First-principles data

At the PET-OMAD-S+D3(BJ) (machine-learned potential) level, the neutral Pb<sub>Bi</sub> defect (site 1 of 2) in kochkarite (PbBi<sub>4</sub>Te<sub>7</sub>) (relative to the pure elements, supercell of 36 atoms) shows a formation energy of -0.08 eV.

At the r2SCAN level, the neutral W<sub>Si</sub> defect (next to 2 Nb, 5 Si and 3 W) in WNbSi<sub>4</sub> (C2/m) (relative to the pure elements, supercell of 36 atoms) (remark: doubtful: it includes the strain energy of another functional's geometry) shows a formation energy of 2.58 eV.

At the PBEsol level, a neutral Ge vacancy in Pt3PdGeSi3 (Pm) (32-atom cell, from the pure elements) shows a formation energy of 0.89 eV.

At the PBE+D3 level, the neutral V<sub>S</sub> defect in rocksalt MgS (Fm-3m) (32-atom supercell, S-rich conditions) shows a formation energy of 4.47 eV.